{"compound": "ZnScCrS₄", "space_group": "Imma, no. 74", "method": "DFT-r2SCAN", "average spin moment per Cr atom including induced moments [Bohr magnetons]": 3}
{"compound": "KCoO₂", "space_group": "P4/nmm, no. 129", "method": "DFT-r2SCAN", "average spin moment per Co atom including induced moments [Bohr magnetons]": 3.78}
{"compound": "MgMnCr₄Se₈", "space_group": "F4̄3m, no. 216", "method": "DFT-r2SCAN", "average spin moment per Mn atom including induced moments [Bohr magnetons]": 5, "average spin moment per Cr atom including induced moments [Bohr magnetons]": 3}
{"compound": "MgFeTi₄O₁₀", "space_group": "Amm2, no. 38", "method": "r2SCAN+U", "average spin moment per Fe atom including induced moments [Bohr magnetons]": 4}